Calculated properties

We ran HSE06//r2SCAN+rVV10 on initially bare Si0.5Ge0.5(100), with buckled dimers (p(2×2)), after adsorbing 9.8 Cl per nm² (1.23 nm² cell) (remark: a rebuilt layer, which a real surface needn't reach; one random arrangement of the alloy; r2SCAN+rVV10 missed its lab check on level shifts) and found that its highest occupied energy level in the top half of the slab with respect to vacuum is -5.85 eV and its LUMO level of the upper half of the slab relative to vacuum is -4.41 eV.
When anatase TiO₂(001) after O-to-F exchange of 5.5 O atoms/nm² (2 F per O removed), starting from the clean surface (surface unit cell of 1.28 nm²) is calculated with r2SCAN+rVV10 (remark: the starting surface has a lower form), the highest occupied energy level in the top half of the slab with respect to vacuum is -9.08 eV and the LUMO level of the upper half of the slab relative to vacuum is -6.28 eV.
We ran r2SCAN+rVV10 on H-saturated Ge(111) (one H bonded to each top Ge atom) after 9.6 H per nm² has been adsorbed (surface unit cell of 1.25 nm²) (remark: a rebuilt layer, which a real surface needn't reach; this method missed its lab check on level shifts) and found that its highest occupied energy level in the top half of the slab with respect to vacuum is -4.85 eV and its LUMO level of the upper half of the slab relative to vacuum is -3.66 eV.
We ran HSE06//r2SCAN+rVV10 on Cl-substituted GaN(0001) (5.7 NH₂ replaced per nm², top Ga initially 75% NH₂-capped and 25% NH₃-capped) (surface unit cell of 1.05 nm²) (remark: the polar slab has an unscreened field) and found that its highest occupied energy level in the top half of the slab with respect to vacuum is -6.60 eV and its LUMO level of the upper half of the slab relative to vacuum is -2.90 eV.
When initially bare hexagonal La2O3(0001), after replacing 0.8 O per nm² by 2 Cl each (1.20 nm² cell) is calculated with r2SCAN+rVV10, the highest occupied energy level in the top half of the slab with respect to vacuum is -6.32 eV and the LUMO level of the upper half of the slab relative to vacuum is -2.06 eV.
When a rearranged form of bare β-Si3N4(0001), after replacing 0.7 N per nm² by 3 Br each (1.50 nm² cell) is calculated with r2SCAN+rVV10 (remark: a rebuilt layer, which a real surface needn't reach), the highest occupied energy level in the top half of the slab with respect to vacuum is -6.51 eV and the LUMO level of the upper half of the slab relative to vacuum is -3.38 eV.
We ran HSE06//r2SCAN+rVV10 on tetragonal SrTiO₃(001) with TiO₂ termination, initially bare, after uptake of 0.8 HF/nm² (surface unit cell of 1.21 nm²) and found that its highest occupied energy level in the top half of the slab with respect to vacuum is -6.84 eV and its LUMO level of the upper half of the slab relative to vacuum is -3.74 eV.
We ran HSE06//r2SCAN+rVV10 on initially bare diamond(100), with symmetric dimers (2×1), after adsorbing 11.9 HF per nm² (1.01 nm² cell) (remark: r2SCAN+rVV10 missed its lab check on level shifts; r2SCAN+rVV10's magnetism here may be an artefact) and found that its highest occupied energy level in the top half of the slab with respect to vacuum is -7.79 eV.